With r²SCAN, we obtain for a neutral Cu interstitial in Sr2MgS3 in P-3m1 (24-atom cell, from the pure elements) a defect formation energy of 3.17 eV.
With r2SCAN+rVV10+SOC, we obtain for a free-standing 2D crystal of monoclinic Ge$_{2}$SnF$_{8}$ in C2/m, monoclinic (3 layers) a m$_{h}$* (harmonic average over directions) of 2.233 mₑ.
Calculations on magnesium substituting for scandium (8-fold site) in rhombohedral ZnPt$_{2}$IrSc$_{4}$ in R-3m, rhombohedral (1 in 16) with optPBE-vdW yield a substitution energy E$_{sub}$ of 0.53 eV.
With MACE-MPA-0 (machine-learned potential), we obtain for rhombohedral copper dioxide (CuO$_{2}$) in R-3m, rhombohedral (remark: doubtful: it includes the strain energy of another functional's geometry) a formation energy of -0.21 eV/atom.
Calculations on the (101) surface of PtPd2Al in I4/mcm (8.9 Å film) with HSE yield a WF of 4.89 eV.
Calculations on the (010) surface of Ga2AlAsTe3 in Cm (8.2 Å film) with PET-OMat-S (machine-learned potential) yield a γ$_{surf}$ of 0.27 J/m².
With r2SCAN+D3(BJ), we obtain for antimony substituting for tellurium in cubic Cd$_{3}$MgTe$_{4}$ in P-43m, cubic (1 in 16) a substitution energy E$_{sub}$ of 2.02 eV.
With r2SCAN+SOC, we obtain for the (110) surface of PtAuAgZn in P4mm (4.1 Å film) (remark: doubtful: it includes the strain energy of another functional's geometry) a γ$_{surf}$ of 1.35 J/m².
Calculations on a (110) thin film of BiSnInMg (about 7 Å thick (on the ordered crystal's own axes), with Cd for the outermost In) with HSE03 (remark: doubtful: this k-mesh is coarse for a metal) yield a WF of 4.17 eV.
Calculations on triclinic BaI$_{4}$(100) in P-1, triclinic (11.5 Å film) with HSE (remark: doubtful: it includes the strain energy of another functional's geometry) yield a γ$_{surf}$ of 0.11 J/m².
With vdW-DF, we obtain for tetragonal NbVO$_{4}$(100) in P-42$_{1}$m, tetragonal (7.0 Å film) an ionization potential of 5.19 eV.
With GGA-PBEsol, we obtain for orthorhombic PbSbO$_{2}$I in Cmcm, orthorhombic a G$_{H}$ of 25.09 GPa, a VRH-averaged elastic modulus E of 64.09 GPa, a Hill-averaged Poisson ratio of 0.277, an aggregate compressional wave velocity V$_{P}$ of 3.272 km s⁻¹ and a polycrystalline transverse sound velocity of 1.817 km s⁻¹.
Calculations on orthorhombic TaZr$_{3}$Si$_{2}$ in Fmm2, orthorhombic with GGA-PBEsol yield a minimum optical phonon frequency ω$_{min}$ at the Γ point (imaginary modes negative) of 127.6 cm-1.
Calculations on a neutral vacant silicon site (site 4 of 4) in monoclinic Ni$_{3}$TiSi$_{4}$ in Pm, monoclinic (32-atom cell, from the pure elements) with HSE (remark: doubtful: it includes the strain energy of another functional's geometry) yield a defect formation energy of 1.39 eV.
Calculations on monoclinic PtFeZr2SbAs in Cc with MACE-MPA-0 (machine-learned potential) yield an atomic volume of 19.1 Å^3/atom.
With r²SCAN, we obtain for rhombohedral ZnNiBe$_{6}$(11-20) in R-3m, rhombohedral (3.7 Å film) a computed bandgap energy of 0.00 eV.
With r²SCAN, we obtain for Y2CoS2Te2O14 in P-1 an a of 5.261 angstrom, a lattice parameter b of 7.808 angstrom and a lattice constant c of 8.077 angstrom.
With HSE, we obtain for Sr2ZnSeO6 in Fm-3m a computed bandgap energy of 2.02 eV.
Calculations on the (100) surface of CsCuS in Cmcm (7.9 Å film) with optPBE-vdW (remark: doubtful: it includes the strain energy of another functional's geometry) yield a γ$_{surf}$ of 0.40 J/m².
With SevenNet-0 (machine-learned potential), we obtain for tetragonal Au$_{3}$BaGe in P4/nmm, tetragonal (remark: doubtful: it relaxed to a cell whose proportions differ from the given one's by over 8%) a formation energy of -0.57 eV/atom.
Calculations on rhenium substituting for zinc in LN-type zinc metatitanate (1 in 8) with GGA-PBEsol yield a substitution energy E$_{sub}$ of 2.68 eV.
Calculations on orthorhombic SrBa$_{2}$O$_{3}$ in Fddd, orthorhombic with TASK yield a computed largest spacing between adjacent energy levels near the Fermi level of 3.725 eV and a computed occupied-unoccupied gap of 3.725 eV.
With GGA-PBEsol, we obtain for a neutral S-on-Se antisite defect in Ge3SSeTe in Cm, no. 8 (24-atom cell) a mean outward relaxation of the nearest neighbours around the defect of -0.047 angstrom and a largest atomic shift in the host crystal of 0.092 angstrom.
Calculations on hexagonal GaAu$_{2}$Mg(10-10) in P6$_{3}$/mmc, hexagonal (3.8 Å film) with r²SCAN yield a computed bandgap energy of 0.00 eV.